r²SCAN with half a core hole gives an O atom (neighbours In at 2.05 Å (which has 6 O), In at 2.08 Å (6 O), In at 2.10 Å (6 O)) in amorphous ternary oxide containing indium and gallium in a mole ratio of 2 to 1 (undefected host, quenched structure no. 2, broadening width 1 eV, energies corrected to reproduce the experimental peak in ZnO) (remark: not checked against measurements; a learned potential made the glass) a X-ray absorption cross-section σ at O K-edge peak 1 of 3 of 0.84 Mb, an oxygen K-edge photoabsorption cross section at peak 2 of 3 of 0.82 Mb and an O K-edge XAS peak height (absolute cross section, 3rd of 3 peaks) of 0.94 Mb.
r²SCAN with half a core hole gives an O atom (neighbours Ga at 1.85 Å (which has 4 O), Ga at 1.87 Å (4 O), Zn at 2.00 Å (4 O)) in amorphous ternary oxide containing gallium and zinc in a mole ratio of 5 to 1 (undefected host, quenched structure no. 7, broadening width 1 eV, energies corrected to reproduce the experimental peak in ZnO) (remark: not checked against measurements; a learned potential made the glass) a X-ray absorption cross-section σ at O K-edge peak 1 of 2 of 1.54 Mb and an oxygen K-edge photoabsorption cross section at peak 2 of 2 of 0.87 Mb.
r²SCAN with half a core hole gives an O atom (neighbours Zn at 1.96 Å (which has 4 O), Zn at 1.98 Å (4 O), Zn at 2.02 Å (4 O), Zn at 2.09 Å (5 O)) in amorphous Ga-Zn oxide (Ga:Zn = 1:1) (defect-free, quenched sample 2, 1 eV broadening, energy scale calibrated to ZnO's measured peak) (remark: not checked against measurements; a learned potential made the glass) a X-ray absorption cross-section σ at O K-edge peak 1 of 2 of 0.88 Mb and an oxygen K-edge photoabsorption cross section at peak 2 of 2 of 1.54 Mb.
r²SCAN with half a core hole gives an O atom (neighbours Ga at 1.91 Å (which has 5 O), Zn at 1.97 Å (4 O), Zn at 2.01 Å (5 O), Zn at 2.06 Å (4 O)) in amorphous phase of In-Ga-Zn-O with 2:1:2 cation stoichiometry (undefected host, quenched structure no. 5, broadening width 1 eV, energies corrected to reproduce the experimental peak in ZnO) (remark: not checked against measurements; a learned potential made the glass) a X-ray absorption cross-section σ at O K-edge peak 1 of 3 of 1.10 Mb, an oxygen K-edge photoabsorption cross section at peak 2 of 3 of 0.88 Mb and an O K-edge XAS peak height (absolute cross section, 3rd of 3 peaks) of 0.65 Mb.
r²SCAN with a full core hole predicts that an O atom (neighbours Ga at 1.90 Å (which has 4 O), Ga at 1.97 Å (4 O), Zn at 2.09 Å (4 O), In at 2.36 Å (5 O)) in amorphous InGaZnO4 of low density (5.53 g/cm³) (defect-free, quenched sample 8, 1 eV broadening, energy scale calibrated to ZnO's measured peak) (remark: not checked against measurements; a learned potential made the glass) has a X-ray absorption cross-section σ at O K-edge peak 1 of 3 of 1.62 Mb, an oxygen K-edge photoabsorption cross section at peak 2 of 3 of 0.90 Mb and an O K-edge XAS peak height (absolute cross section, 3rd of 3 peaks) of 0.50 Mb.
LAK with a full core hole on r²SCAN geometries gives an O atom (neighbours Zn at 1.86 Å (which has 4 O), In at 2.09 Å (5 O), In at 2.09 Å (6 O)) in amorphous ternary oxide containing indium and zinc in a mole ratio of 2 to 1 (undefected host, quenched structure no. 6, broadening width 1 eV, energies corrected to reproduce the experimental peak in ZnO) (remark: not checked against measurements; a learned potential made the glass) a X-ray absorption cross-section σ at O K-edge peak 1 of 4 of 0.93 Mb, an oxygen K-edge photoabsorption cross section at peak 2 of 4 of 0.53 Mb, an O K-edge XAS peak height (absolute cross section, 3rd of 4 peaks) of 0.57 Mb and a photoabsorption cross-section σ at O K-edge peak 4 of 4 of 0.40 Mb.
r²SCAN with half a core hole gives an O atom (neighbours In at 2.01 Å (which has 5 O), In at 2.08 Å (5 O), In at 2.09 Å (6 O)) in amorphous In-Zn oxide (In:Zn = 5:1) (defect-free, quenched sample 1, 1 eV broadening, energy scale calibrated to ZnO's measured peak) (remark: not checked against measurements; a learned potential made the glass) a X-ray absorption cross-section σ at O K-edge peak 1 of 3 of 1.14 Mb, an oxygen K-edge photoabsorption cross section at peak 2 of 3 of 1.05 Mb and an O K-edge XAS peak height (absolute cross section, 3rd of 3 peaks) of 0.55 Mb.
LAK with a full core hole on r²SCAN geometries gives an O atom (neighbours Ga at 1.86 Å (which has 4 O), Ga at 1.87 Å (4 O), Ga at 1.90 Å (4 O)) in amorphous Ga2O3 (defect-free, quenched sample 7, 1 eV broadening, energy scale calibrated to ZnO's measured peak) (remark: not checked against measurements; a learned potential made the glass) a X-ray absorption cross-section σ at O K-edge peak 1 of 3 of 1.16 Mb, an oxygen K-edge photoabsorption cross section at peak 2 of 3 of 1.14 Mb and an O K-edge XAS peak height (absolute cross section, 3rd of 3 peaks) of 0.37 Mb.
r²SCAN with a full core hole gives an O atom (neighbours Ga at 1.90 Å (which has 4 O), Ga at 1.93 Å (4 O), Ga at 2.12 Å (5 O), In at 2.20 Å (6 O)) in amorphous ternary oxide containing indium and gallium in a mole ratio of 1 to 5 (undefected host, quenched structure no. 7, broadening width 1 eV, energies corrected to reproduce the experimental peak in ZnO) (remark: not checked against measurements; a learned potential made the glass) a X-ray absorption cross-section σ at O K-edge peak 1 of 2 of 1.45 Mb and an oxygen K-edge photoabsorption cross section at peak 2 of 2 of 0.95 Mb.
r²SCAN with a full core hole gives an O atom (neighbours Zn at 1.94 Å (which has 4 O), Zn at 2.04 Å (4 O), Zn at 2.05 Å (5 O), In at 2.06 Å (5 O)) in amorphous ternary oxide containing indium and zinc in a mole ratio of 1 to 5 (undefected host, quenched structure no. 4, broadening width 1 eV, energies corrected to reproduce the experimental peak in ZnO) (remark: not checked against measurements; a learned potential made the glass) a X-ray absorption cross-section σ at O K-edge peak 1 of 2 of 1.06 Mb and an oxygen K-edge photoabsorption cross section at peak 2 of 2 of 0.68 Mb.
LAK with a full core hole on r²SCAN geometries gives an O atom (neighbours Ga at 1.84 Å (which has 4 O), Ga at 1.87 Å (4 O), In at 2.17 Å (5 O); 2.86 Å from the defect) at an O vacancy (charge +2; the missing O was bonded to 2 Ga and 1 Zn; nearest metals Zn at 2.2 Å, In at 2.5 Å, Ga at 2.7 Å, Ga at 3.0 Å and Zn at 3.2 Å) in amorphous phase of In-Ga-Zn-O with 2:3:1 cation stoichiometry (convolved with a 1 eV broadening function, energies calibrated on the observed peak of ZnO) (remark: not checked against measurements; a learned potential made the glass) a X-ray absorption cross-section σ at O K-edge peak 1 of 3 of 1.26 Mb, an oxygen K-edge photoabsorption cross section at peak 2 of 3 of 0.40 Mb and an O K-edge XAS peak height (absolute cross section, 3rd of 3 peaks) of 0.36 Mb.
r²SCAN with a full core hole predicts that an O atom (neighbours Ga at 1.85 Å (which has 4 O), In at 2.01 Å (5 O), In at 2.09 Å (5 O)) in amorphous In-Ga-Zn oxide (In:Ga:Zn = 1:2:1) (defect-free, quenched sample 5, 1 eV broadening, energy scale calibrated to ZnO's measured peak) (remark: not checked against measurements; a learned potential made the glass) has a X-ray absorption cross-section σ at O K-edge peak 1 of 4 of 0.88 Mb, an oxygen K-edge photoabsorption cross section at peak 2 of 4 of 0.90 Mb, an O K-edge XAS peak height (absolute cross section, 3rd of 4 peaks) of 0.59 Mb and a photoabsorption cross-section σ at O K-edge peak 4 of 4 of 0.42 Mb.
LAK with a full core hole on r²SCAN geometries predicts that an O atom (neighbours Ga at 1.84 Å (which has 4 O), Ga at 1.90 Å (4 O), Ga at 1.90 Å (5 O)) in amorphous ternary oxide containing gallium and zinc in a mole ratio of 2 to 1 (undefected host, quenched structure no. 7, broadening width 1 eV, energies corrected to reproduce the experimental peak in ZnO) (remark: not checked against measurements; a learned potential made the glass) has a X-ray absorption cross-section σ at O K-edge peak 1 of 4 of 1.03 Mb, an oxygen K-edge photoabsorption cross section at peak 2 of 4 of 0.98 Mb, an O K-edge XAS peak height (absolute cross section, 3rd of 4 peaks) of 0.64 Mb and a photoabsorption cross-section σ at O K-edge peak 4 of 4 of 0.50 Mb.
r²SCAN with a full core hole gives an O atom (neighbours Zn at 1.93 Å (which has 4 O), Zn at 1.95 Å (4 O), Zn at 1.98 Å (4 O), In at 2.29 Å (6 O)) in amorphous ternary oxide containing indium and zinc in a mole ratio of 1 to 1 (undefected host, quenched structure no. 5, broadening width 1 eV, energies corrected to reproduce the experimental peak in ZnO) (remark: not checked against measurements; a learned potential made the glass) a X-ray absorption cross-section σ at O K-edge peak 1 of 4 of 0.87 Mb, an oxygen K-edge photoabsorption cross section at peak 2 of 4 of 1.03 Mb, an O K-edge XAS peak height (absolute cross section, 3rd of 4 peaks) of 0.60 Mb and a photoabsorption cross-section σ at O K-edge peak 4 of 4 of 0.43 Mb.
r²SCAN with half a core hole predicts that an O atom (neighbours Ga at 1.88 Å (which has 4 O), In at 2.05 Å (4 O), In at 2.13 Å (5 O)) in amorphous ternary oxide containing indium and gallium in a mole ratio of 1 to 1 (undefected host, quenched structure no. 7, broadening width 1 eV, energies corrected to reproduce the experimental peak in ZnO) (remark: not checked against measurements; a learned potential made the glass) has a X-ray absorption cross-section σ at O K-edge peak 1 of 2 of 1.12 Mb and an oxygen K-edge photoabsorption cross section at peak 2 of 2 of 0.94 Mb.
r²SCAN with a full core hole predicts that an O atom (neighbours Ga at 1.82 Å (which has 4 O), In at 2.08 Å (6 O), In at 2.14 Å (6 O)) in amorphous phase of In-Ga-Zn-O with 3:2:1 cation stoichiometry (undefected host, quenched structure no. 1, broadening width 1 eV, energies corrected to reproduce the experimental peak in ZnO) (remark: not checked against measurements; a learned potential made the glass) has a X-ray absorption cross-section σ at O K-edge peak 1 of 4 of 0.89 Mb, an oxygen K-edge photoabsorption cross section at peak 2 of 4 of 0.75 Mb, an O K-edge XAS peak height (absolute cross section, 3rd of 4 peaks) of 0.79 Mb and a photoabsorption cross-section σ at O K-edge peak 4 of 4 of 0.34 Mb.